formula  symmetry  system  functional  remark  result
monoclinic gadolinium sesquichloride  C2/m, No. 12  at 300 K  r2SCAN+rVV10  -  lattice contribution to the thermal conductivity along a within one grain of size 100 nm 1.4 W/m·K; intragrain lattice thermal conductivity along b for a grain size of 100 nm 3.9 W/m·K; lattice thermal conductivity κL of an individual 100 nm crystallite along the c axis 1.3 W/m·K
triclinic Zn2MnTaO6  P1, No. 1  -  r2SCAN+U and HSE06  signs depend on the cell's orientation  piezo constant e21 -0.40 C/m2; piezo constant e22 0.06 C/m2; piezo constant e23 0.23 C/m2; piezo constant e24 0.07 C/m2; piezo constant e25 -0.24 C/m2; piezo constant e26 -0.14 C/m2
BaAgNbS4  P21/m  electrons  r2SCAN + spin-orbit coupling  -  S at carrier concentration 1e+18 cm⁻³ and T = 600 K -781 μV/K; S at carrier concentration 1e+19 cm⁻³ and T = 600 K -582 μV/K; S at carrier concentration 1e+20 cm⁻³ and T = 600 K -385 μV/K; S at carrier concentration 1e+21 cm⁻³ and T = 600 K -191 μV/K
monoclinic Na2PdF4  P21/c, No. 14  -  r²SCAN  -  specific heat at constant volume at 298 K 0.664 J/g·K
monoclinic AgRu(SO4)2  C2/m, No. 12  -  r2SCAN and HSE06  -  high-frequency dielectric constant ε∞ 3.30; ionic contribution to the dielectric constant 4.62; refractive index 1.82; birefringence 0.133; normal-incidence reflectance below the band gap 0.084; electronic polarizability αe 15.8 Å³ per formula unit
Pd2B  Pnnm  -  r²SCAN  -  compliance coefficient S11 (0 K) 14.3 1/TPa; compliance coefficient S22 (0 K) 14.1 1/TPa; compliance coefficient S33 (0 K) 6.16 1/TPa; compliance coefficient S12 (0 K) -10.3 1/TPa; compliance coefficient S13 (0 K) -1.80 1/TPa; compliance coefficient S23 (0 K) -2.38 1/TPa
tetragonal calcium molybdate  I41/amd, No. 141  -  r²SCAN  -  square root of the per-axis mean-square displacement (MSD) of Ca at 298 K 0.093 angstrom; square root of the per-axis mean-square displacement (MSD) of Mo at 298 K 0.083 angstrom; square root of the per-axis mean-square displacement (MSD) of O at 298 K 0.123 angstrom
hexagonal LaPdTl  P-62m, No. 189  -  PBEsol + spin-orbit coupling  -  unscreened plasma frequency 2.9 eV; ⟨v_F²⟩^(1/2) 0.31 ×10⁶ m/s; Allen–Dynes logarithmically averaged phonon energy 8.8 meV; λ-weighted rms phonon frequency √⟨ω²⟩ 10 meV; Eliashberg function moment 2∫ω α²F(ω) dω 60 meV²; phonon energy at which the cumulative electron-phonon coupling λ(ω) reaches half its total 9.5 meV
cubic Hf3GeO8  P-43m, No. 215  -  r²SCAN  -  specific heat (300 K) 0.302 J/g·K
alpha-dysprosium(III) sulfide  -  -  r²SCAN  -  Fröhlich coupling constant α for electrons 1.03; binding energy of the electron polaron 38 meV; conduction-band polaron mass 0.54 m0; hole Fröhlich coupling constant 1.28; binding energy of the hole polaron 48 meV; hole polaron effective mass 0.81 m0
orthorhombic KGa2Cl7  Pna21, No. 33  -  r2SCAN+rVV10  without LO-TO splitting  ω_max(Γ) 419 cm⁻¹
orthorhombic GaAlO3  Pna21, No. 33  -  r²SCAN  -  Fröhlich coupling constant α for electrons 1.86; binding energy of the electron polaron 141 meV; conduction-band polaron mass 0.50 m0; hole Fröhlich coupling constant 12.3; average LO phonon energy 74 meV
orthorhombic AgTe  Pnma, No. 62  -  r2SCAN+rVV10  has imaginary modes  most negative vibrational frequency of the lattice -13 cm⁻¹; largest phonon frequency in the Brillouin zone 155 cm⁻¹; ωLO,max at Γ 155 cm⁻¹
ScF3  Pm-3m  -  r²SCAN  -  ωLO,max 672 cm⁻¹
D019 MoRh3  -  -  r²SCAN  -  square root of the per-axis mean-square displacement (MSD) of Mo at 298 K 0.054 angstrom; square root of the per-axis mean-square displacement (MSD) of Rh at 298 K 0.056 angstrom
orthorhombic Sr3O2(SO4)  Cmc21, No. 36  -  r²SCAN  -  largest phonon frequency in the Brillouin zone 1137 cm⁻¹; ωLO,max at Γ 1137 cm⁻¹; mean vibrational frequency 372 cm⁻¹; first-moment Debye temperature 714 K; widest gap in the phonon density of states 348 cm⁻¹; zero-point energy correction 69.2 meV atom⁻¹
tetragonal GdMoO4  I41/amd, No. 141  -  r2SCAN+U  -  distance to the convex hull 116 meV atom⁻¹; density 5.95 g/cm^3
BaCeO3  Imma  -  r²SCAN  -  static dielectric constant 29.8
tetragonal ordered Ba0.8Sr0.2F2  I4/m, No. 87  conduction electrons  HSE06 + spin-orbit coupling  -  S at carrier concentration 1e+18 cm⁻³ and T = 600 K -497 μV/K; S at carrier concentration 1e+19 cm⁻³ and T = 600 K -302 μV/K; S at carrier concentration 1e+20 cm⁻³ and T = 600 K -128 μV/K; S at carrier concentration 1e+21 cm⁻³ and T = 600 K -37 μV/K
monoclinic Re2SbO6  C2/c, No. 15  positive charge carriers (holes)  HSE06 + spin-orbit coupling  -  S at carrier concentration 1e+18 cm⁻³ and T = 300 K -4 μV/K; S at carrier concentration 1e+19 cm⁻³ and T = 300 K -4 μV/K; S at carrier concentration 1e+20 cm⁻³ and T = 300 K -4 μV/K; S at carrier concentration 1e+21 cm⁻³ and T = 300 K -5 μV/K
tetragonal molybdenum phosphide  I41md, No. 109  -  r²SCAN  -  EPC constant λ 0.56; share of the total EPC constant due to the three lowest-frequency phonon branches 43 %; superconducting transition temperature 3.3 K; anisotropic Tc 4.8 K; critical temperature Tc estimated with McMillan's equation 3.7 K; Tc (Allen-Dynes) 3.8 K
Bi2SnSe4  R-3m  holes  r2SCAN + spin-orbit coupling  The undoped crystal's own electrons and holes change the coefficient by 10 μV/K or more up to 10¹⁹ per cm³ at 300 K, up to 10²⁰ at 600 K and up to 10²⁰ at 900 K, and the second set's often at heavier doping and lower temperature too. Those values hang on the gap, and on giving electrons and holes the same relaxation time. r2SCAN usually makes a gap too narrow. HSE06 gives these bands a gap of 0.20 eV  S at carrier concentration 1e+18 cm⁻³ and T = 300 K 162 μV/K; S at carrier concentration 1e+19 cm⁻³ and T = 300 K 343 μV/K; S at carrier concentration 1e+20 cm⁻³ and T = 300 K 192 μV/K; S at carrier concentration 1e+21 cm⁻³ and T = 300 K 83 μV/K
Sr3LaTa3O12  R3m  -  r²SCAN  -  refractive index n⊥ for polarisation normal to c 2.153; n (E ∥ c) 2.094
tetragonal BaMnAsF  P4/nmm, No. 129  at 300 K  r²SCAN  -  median mean free path Λ of thermal energy carriers 33 nm; median vg (heat carriers) 2.0 km s⁻¹; median τph (heat carriers) 15 ps
monoclinic dilithium naphthalenedicarboxylate  P21/c, No. 14  positive charge carriers (holes)  HSE06 + spin-orbit coupling  -  S at carrier concentration 1e+18 cm⁻³ and T = 300 K 705 μV/K; S at carrier concentration 1e+19 cm⁻³ and T = 300 K 507 μV/K; S at carrier concentration 1e+20 cm⁻³ and T = 300 K 308 μV/K; S at carrier concentration 1e+21 cm⁻³ and T = 300 K 110 μV/K
monoclinic Na2S4O6·2H2O  C2, No. 5  conduction electrons  r2SCAN + spin-orbit coupling  -  (PF/τ)_max (300 K) 21 ×10¹⁰ W/(m K² s); (PF/τ)_max (600 K) 27 ×10¹⁰ W/(m K² s); (PF/τ)_max (900 K) 30 ×10¹⁰ W/(m K² s)
Be2PN3  Cmc21  -  r²SCAN  -  11 component of the elastic stiffness tensor in Voigt notation 507 GPa; 12 component of the elastic stiffness tensor in Voigt notation 104 GPa; 13 component of the elastic stiffness tensor in Voigt notation 69.2 GPa; 22 component of the elastic stiffness tensor in Voigt notation 502 GPa; 23 component of the elastic stiffness tensor in Voigt notation 72.4 GPa; 33 component of the elastic stiffness tensor in Voigt notation 587 GPa
B35 iron germanide  -  at 300 K  r²SCAN  -  third-order anharmonic force in classically sampled thermal configurations as a percent of the harmonic force 16; percentage contribution of four-phonon processes to the scattering of heat-carrying phonons 8; coherence contribution to lattice thermal conductivity in percent 3
elpasolite Rb2NaAlF6  -  conduction electrons  r2SCAN + spin-orbit coupling  -  S at carrier concentration 1e+18 cm⁻³ and T = 600 K -493 μV/K; S at carrier concentration 1e+19 cm⁻³ and T = 600 K -297 μV/K; S at carrier concentration 1e+20 cm⁻³ and T = 600 K -123 μV/K
tetragonal ZnIn2SnP4  I-42m, No. 121  -  r²SCAN  -  main Raman peak position 296 cm⁻¹; area fraction of the most intense Raman line in per cent 64; Raman efficiency dS/dΩ of the most intense line 5900 ×10⁻⁹ per cm per sr; Raman scattering efficiency integrated over the whole spectrum 9300 ×10⁻⁹ per cm per sr; average high-frequency dielectric constant ε∞ 10.15
orthorhombic Ca2GaAlO5  Ima2, No. 46  -  r²SCAN  signs depend on the cell's orientation  piezo constant e15 -0.37 C/m2; piezo constant e24 -0.01 C/m2; piezo constant e31 -0.58 C/m2; piezo constant e32 -0.18 C/m2; piezo constant e33 0.76 C/m2
Ru2As3P  Pm  -  r²SCAN  -  maximum squared thickness-shear coupling factor 0.0 %; largest effective transverse piezoelectric coefficient of a clamped film 0.13 C/m2; maximum energy harvesting figure of merit 0.05 GPa